RhAl8Cd15Ag8O32 (I-4) | r²SCAN | density 6.14 g/cm³ | energy above competing phases 132 meV/atom | cohesive energy 4.14 eV/atom
TaPt6Al (P4/mmm), (111) surface | r²SCAN | work function 5.09 eV
Ca3SiO (Pnma), substitutional N impurity at the O site | a hydrogen-like model (on r2SCAN's band mass) (remark: a hydrogen-like estimate) | defect's acceptor level, above the valence-band top 0.00 eV | defect's deepest level, from the nearer band edge 0.00 eV
NbTi2C (C2/m), (201) surface plane | r²SCAN (remark: perhaps lowered by a distortion) | surface energy 2.04 J/m2
Ag2SiSe2S (Cmc21) | HSE06 | calculated least direct gap 2.28 eV
stannite-type ZnAg2GeS4 | r2SCAN+rVV10 | share of the equilibrium shape on {001} 7.6 %
Ga2Sr3O6 (C2/m), (001) surface plane | the study of adsorption in HSE06+D4 (starting from r2SCAN's structures) (remark: at this coverage) | adsorption energy of H by HSE06+D4 0.666 eV
KTi2As2O (P4/mmm), (001) surface, another cut | r²SCAN | surface energy 0.55 J/m2
Be2ZnSe3 (Cc), substitutional Na impurity at the Zn site | the study of a defect (r2SCAN, against HSE06's band edges, with one trapped carrier's self-interaction removed) | defect's formation energy in mid-gap, under the growth that favours it 0.46 eV
cubic barium metastannate (Pm-3m), (100) surface plane | HSE06, as a correction to r2SCAN (remark: from the mean of two faces 2.0 eV apart) | electron affinity by HSE06 3.16 eV | ionisation energy by HSE06 5.67 eV [lab value: BaSnO3 (Pm-3m): electron affinity 3.91 eV, ionisation energy 7.01 eV]
dialuminum trisulfide (Al2S3) (R-3c) | r²SCAN | formation energy -1.21 eV/atom [lab value: Al2S3 (P61): formation enthalpy -172.9 kcal/mol (298 K, combustion microbomb calorimetry)]
CuGa2AsSe2 (I-4m2) | HSE06 with spin-orbit coupling where it matters, at 300 K | density-of-states mass of the holes in HSE06 0.49 mₑ